| crystal | space group | case | theory | remark | result |
|---|---|---|---|---|---|
| the gas-phase oxidative addition Ru(Me-amd)2(CO) + CH3OH → RuH(Me-amd)2(CH3O)(CO) | - | Me-amd: N,N'-dimethylacetamidinate | ωB97M-V//ωB97X-D3(BJ) | this method missed its lab check on transition metals' reaction enthalpies; the path may end in a higher isomer of the product | ΔH_rxn at 298 K 27.1 kJ/mol; free enthalpy of reaction Δ_rG at 100 °C and 1 bar 100.2 kJ/mol; free enthalpy of reaction Δ_rG at 200 °C and 1 bar 118.4 kJ/mol; free enthalpy of reaction Δ_rG at 300 °C and 1 bar 136.1 kJ/mol; free enthalpy of reaction Δ_rG at 400 °C and 1 bar 153.4 kJ/mol |
| hydroxylated anatase TiO₂(001) surface (4.7 terminal OH/nm²) | - | O atom (in HO2; bonded to H and O, and to Ti of the surface; donating an H bond to O) of the adsorbed product of the step OH* + H2O2 → OOH* + H2O, θ = 0.78 nm⁻² | PBEsol ΔSCF on r2SCAN+rVV10 geometries | not checked against measurements; the real surface's full reconstruction is left out; the product may have lower forms; less sure, as electrons probably drifted into a level that the hole pulls down | O 1s core-level shift (CLS) referenced to the O with H and O as bonded neighbors in isolated gas-phase H₂O₂ -1.75 eV |
| N-doped 180° (010) domain wall (N on the O site) in the polar orthorhombic Pca2_1 phase of ZrO₂ | - | DW type: tetragonal pattern conserved with no polar-layer offset, charge: -1, defect position in nonpolar parent cell: (0.25, 0.75, 0.25), site: 3-fold O, DW area per defect: 54 Å², DW motion: O stays in its cation tetrahedron | r2SCAN+rVV10 | not checked against measurements | total barrier to moving the same area of domain wall with no defect present 0.096 eV |
| aqueous cleavage of the Si-H bond of Si(OH)-H on an edge of a ten-atom cage cut from silicon and capped with H, as on a (100) face (a cluster model of silicon) by acid hydrolysis with H3O⁺ | - | adduct-free direct pathway, 1 M etchant, 3 added explicit waters | B3LYP-D4/C-PCM | this method missed its lab check; probably too high, as the hydronium must stay beside the bond | free-energy increase ΔG at 25 °C between the two states identified by ωB97M-V as setting the barrier 135.2 kJ/mol |
| β-silicon nitride | P6₃/m | complex formed by a substitutional C impurity at the N site and H in an interstitial position (C_N–Hᵢ), 3-fold Si-coordinated N site, mean distance 1.74 Å, total magnetic moment 1 μB for q = -1 and 0 μB for q = -2, metastable configuration for q = -1 | DD-r2SCAN | one charge is never the lowest (negative U); the pair isn't bound at some charges | configuration-coordinate difference ΔQ between the q = -1 and q = -2 equilibrium geometries 1.53 amu^½ Å; peak atomic displacement for the -1/-2 charge-state pair 1.02 angstrom |
| pristine bixbyite-type In₂O₃(111) | - | surface In atom (bonded to 5 O, and to I of the adsorbate; 0.8 Å below the adsorbate-free surface's top heavy atom) beside reacted SiH2I2 (split into H2ISi (on O) and I (on In)), θ = 0.56 nm⁻² | PBEsol ΔSCF on r2SCAN+rVV10 geometries | its lab check passed, but had no case like this; its calibration, in a metal, may not carry over; other products may be lower | In 3d5/2 binding energy (referenced to the vacuum level of the adsorbate-free surface, calibrated to one measured line) 449.18 eV |
| α-Al₂O₃(0001) hydroxylated to 15.3 bridging OH/nm² | - | reaction O-H* + In(acac)3 → O-In(acac)2* + Hacac (first ligand exchange), A_cell = 1.37 nm² | r2SCAN+rVV10 | crowded by its periodic images | ΔZPE (adsorbed reactants → transition state) -0.04 eV; change in zero-point energy from the separated reactants to the transition state -0.05 eV |
| amorphous InGaZnO₄ generated with a cooling rate of 3 K/ps | - | Ga atom (bonded to 4 O; 3.65 Å from the defect) at interstitial H (charge -1; as a hydroxyl; nearest metals Ga at 2.3 Å, Zn at 2.4 Å, Zn at 2.5 Å, Zn at 2.6 Å and In at 2.6 Å) | HSE06 on r2SCAN geometries | such values missed their lab check; a learned potential made the glass; it may ionize in a larger cell; metals trap two of the electrons, and in HSE06 such forms are almost never as stable as charge +1 | ⁷¹Ga quadrupolar coupling constant C_Q 11.3 MHz |
| amorphous In-Zn oxide (In:Zn = 1:1) | - | Zn atom (with a share of the trapped electrons; neighbours O at 1.95, 1.98 and 2.05 Å; nearest metal In at 2.64 Å; 1.61 Å from the defect) at an O vacancy (charge 0; the missing O was bonded to 3 In and 1 Zn; nearest metals Zn at 1.6 Å, In at 2.0 Å, In at 2.0 Å, In at 2.9 Å and In at 3.1 Å) | LAK on r2SCAN geometries | such values missed their lab check; a learned potential made the glass | ⁶⁷Zn NQCC (C_Q) 11.8 MHz; EFG asymmetry parameter η 0.51 |
| C (carbon) | Fd3̄m | complex formed by a substitutional B impurity and a substitutional Mg impurity (B_C–Mg_C), trigonal C_3v center, charge q = -1 | r²SCAN | - | mean B–C distance (defect B to 3 C neighbours) 1.512 angstrom; net integrated spin magnetization 0 μ_B |
| α-AlF₃(011̄2) at its sixfold-coordinated site | - | reaction Al* + 3 F* + 2 Htfac(g) → Al vacancy + AlF(tfac)2(g) + 2 HF(g) (tfac = trifluoroacetylacetonate) at a top Al atom (originally bonded to 6 F), 1.92 nm² slab cell | RPBE//r2SCAN+rVV10 | r2SCAN+rVV10 missed its lab check on which materials etch | overall energy of reaction per atom etched 2.87 eV |
| amorphous In-Ga oxide (In:Ga = 1:2) | - | Ga atom (bonded to 4 O; 2.54 Å from the defect) at an O vacancy (charge 0; the missing O was bonded to 1 In and 2 Ga; nearest metals Ga at 1.5 Å, In at 1.5 Å, Ga at 2.5 Å, Ga at 3.3 Å and In at 3.4 Å) | HSE06 on r2SCAN geometries | such values missed their lab check; a learned potential made the glass | ⁷¹Ga quadrupolar coupling constant C_Q 32.3 MHz |
| W/o-Hf₀.₅Zr₀.₅O₂/W stack in short circuit ((001)-oriented Pca2_1 film, (110)-oriented metal) | - | 8 cation planes thick, ordered alloy, bcc W strained to fit the film, abrupt single-domain model, polarization counted from cubic fluorite, with Sr in place of all the outermost cations and 1 O removed for each outermost cation at its top interface, polarized away from the top interface | HSE06 band edges on the r2SCAN+rVV10 line-up | this method missed its lab check | n-type SBH (polarization away from the interface) 1.44 eV; electron Schottky barrier height with polarization pointing toward the interface 2.50 eV; hole Schottky barrier height with polarization pointing away from the interface 4.34 eV; φ_Bp at the interface where P points from the film into the electrode 3.28 eV |
| hydroxyl-covered monoclinic ZrO₂(1̄11) with a bridging OH density of 4.5 × 10¹⁴ cm⁻² | - | Hf atom (bonded to 4 I, and to 2 O of the surface) of intact adsorbed HfI4, θ = 0.75 nm⁻² | PBEsol ΔSCF on r2SCAN+rVV10 geometries | not checked against measurements; a bond of the surface opens; less sure for a transition metal in a compound | Hf 4f7/2 binding energy shift relative to Hf bonded to 4 I in gas-phase HfI₄ -1.99 eV |
| a-Si₂N₂O (NH₂: 1.7 nm⁻², OH: 3.4 nm⁻², NH: 3.4 nm⁻²) | - | recoil ejection of H from the surface, outermost H atom with 1 H-N bond to the surface, recoil along the outward surface normal, 1.18 nm² cell, 0 K | r²SCAN | a learned potential made the glass | d(H–N) for the bond to the surface before the kick 1.01 angstrom; Bader partial charge on the recoil hydrogen atom before it is kicked 0.42 e; average Bader charge on the bonded N neighbours prior to recoil -1.63 e |
| amorphous SiO₂ with 4.1 OH/nm² | - | band of the Si-O stretch of OH bonded to Ru and Si (mixed with the Si-O stretch of OH bonded to Si; one mode per cell) at the reacting site before the step O-H* + O-Ru(C5H5)* → (O)2Ru* + CpH (earlier: RuCp2 binds at O-H and loses Cp as CpH), 1.5 nm² per periodic cell | GGA-PBEsol | such values missed their lab check in r2SCAN+rVV10; one small patch, and a learned potential made the glass | harm. freq. 898 cm^-1 |
| Nb₄N₃ | I4/mmm | vacancy-assisted Li migration, substituting for Nb, as a complex with a vacant Nb site | RPBE on r2SCAN geometries | not checked against measurements | impurity–vacancy binding energy (positive if attractive) -0.02 eV |
| elementary step CH₂CNHCH₂* + * → CH₂CNHCH* + H* on Ni(111) | - | - | RPBE//rev-vdW-DF2 | - | forward activation barrier from the adsorbed reactant 0.62 eV |
| hafnon (hafnium silicate) | - | substitutional Sb impurity at the Hf site (Sb_Hf), N↑ − N↓ equivalent to 1 μB at q = -4 and 0 μB at q = -5 | HISS | one charge is never the lowest (negative U); it has rearranged away from the named sites; an unsure charge correction | configuration-coordinate difference ΔQ between the q = -4 and q = -5 equilibrium geometries 3.03 amu^½ Å; peak atomic displacement for the -4/-5 charge-state pair 0.22 angstrom |
| bare GaAs(110) | - | C atom (bonded to 3 H and N; one of 8 alike) of intact adsorbed Zr(NMe2)4, coverage 0.74 per nm² | r2SCAN ΔSCF on r2SCAN+rVV10 geometries | not checked against measurements | ΔE_B(C 1s) referenced to the mean of 8 C atoms bonded to 3 H and N in gas-phase TDMAZ 0.19 eV; initial-state part of the C 1s shift (relative to C bonded to 3 H and N in gaseous Zr(NMe2)4, a mean over 8 such atoms) 1.40 eV; screening part of the C 1s XPS binding-energy shift relative to C bonded to 3 H and one N in gas-phase TDMAZ, averaged over 8 such atoms -1.21 eV |
| ZrO₂ in the monoclinic P21/c phase with cation-site fractions of 12.5% Y and 6.25% Ge and a compensating O-site vacancy fraction of 3.12% | - | relaxed lattice parameters and positions (zero stress), one Zr₂₆Y₄Ge₂O₆₂ SQS, no configurational averaging | DFT-LDA | not checked against measurements; the polar phase is strongly distorted | ΔE relative to the polar Pca2_1 phase 0.8 meV per formula unit |
| gaseous CuTi2(OiPr)9Cl | - | from the P1̄ polymorph, 2 formula units per primitive cell | rev-vdW-DF2 | - | permanent electric dipole moment (μ) 6.29 D; mean Cu-Cl bond length 2.171 angstrom; mean Ti-O bond length 1.992 angstrom; mean Cu-O bond length 2.115 angstrom; mean bridged Cu-Ti distance 2.970 Å; mean bridged titanium–titanium distance 3.061 angstrom |
| hexagonal La2O3 | P-3m1 | Co on La's site, charge +1, spin 5/2, about C3v symmetry, nucleus: Co with 4 O at 1.79 to 1.84 Å, part of the defect and with the most spin | DD-PBE0 on HSE06 geometries | - | site spin magnetisation (Voronoi-cell integration) 3.220 electrons |
| the reaction Al(CH3)* → Al* + CH3* on Rh(100) | - | - | harmonic transition-state theory on r2SCAN+rVV10//rev-vdW-DF2 | the same calculation in rev-vdW-DF2 missed its lab check on barriers | log10 of the rate constant of the forward reaction in s⁻¹ at 200 °C 5.8; log10 of the rate constant of the forward reaction in s⁻¹ at 300 °C 6.9; log10 of the rate constant of the forward reaction in s⁻¹ at 400 °C 7.6; lg(k_rev/s⁻¹) at 300 °C, site-normalised, unit coverages 9.4 |